Computed values

Calculations on the Zn-Y pair (Zn_Al–Y_Al) in alpha-aluminum(III) oxide (charge +1, spin 1, about C1 symmetry, nucleus: Al with 6 O at 1.83 to 2.01 Å, 1.89 Å from the atom with the most spin) with r2SCAN on HSE06 geometries (remark: the isotropic part lacks core polarization) yield an isotropic hyperfine parameter a for ²⁷Al of -11.1 MHz and a b(²⁷Al) = (A_∥ − A_iso)/2 of 0.46 MHz.